Simulation summary

r2SCANh predicts that Ag16Al16GeSe23S8 (P2) has an E_form of -0.8 eV/atom.

r2SCAN+rVV10 predicts that CsLa3SnTe3 (No. 11) has an E_form of -1.6 eV/atom.

HSE06+D3 gives Pb2UO5 (No. 61) an E_form of -2.1 eV/atom.

r2SCAN+rVV10 predicts that Cs2Sr3Ti4O11F2 (No. 38) has an E_form of -3.4 eV/atom.

r2SCAN+rVV10 predicts that TlLaS2 (R-3m) has an E_form of -1.7 eV/atom.

r2SCAN meta-GGA gives Fe8Co2Ge (C2/m) an E_form of -0.1 eV/atom.

r2SCAN meta-GGA gives NP-LaPdSn an E_form of -1.0 eV/atom.

r2SCAN meta-GGA gives Ba2LaSbO6 (No. 12) an E_form of -2.9 eV/atom.

r2SCAN+rVV10 predicts that K2Ge(PO4)2 (No. 147) has an E_form of -2.4 eV/atom.

HSE06 hybrid DFT gives Si2(CN2)N2 (No. 41) an E_form of -0.7 eV/atom.

r2SCAN+rVV10 predicts that Na2PdPtIn (No. 9) has an E_form of -0.3 eV/atom.

r2SCAN meta-GGA predicts that Ni2Pt (No. 38) has an E_form of 0.0 eV/atom.

r2SCAN+rVV10 gives Na7TlCl8 (No. 123) an E_form of -2.0 eV/atom.

r2SCAN+rVV10 predicts that Mg3Rh2Cu2CdSb4 (No. 6) has an E_form of -0.3 eV/atom.

r2SCAN meta-GGA gives YZr15O12N13 (R3) an E_form of -2.7 eV/atom.

r2SCAN+rVV10 gives Na2Zn7Sn2As8 (Pmmn) an E_form of -0.3 eV/atom.